First-principles data

r²SCAN gives CuCd2GaTe3S in Cm, #8 an electron band mass of 0.09 m_0.
r²SCAN gives Ni substituting for Cu in Sc2Rh5CuB2 in P4/mbm (1 in 4) a N(E) within ~0.4 eV of EF of 0.510 states/eV per atom.
HSE gives the ZnInSn(110) surface in F-43m, #216 (4.6 Å film) a work function of 4.13 eV.
GGA-PBEsol gives the MoRu2(110) surface in C2/m, #12 (5.2 Å film) a work function of 4.37 eV.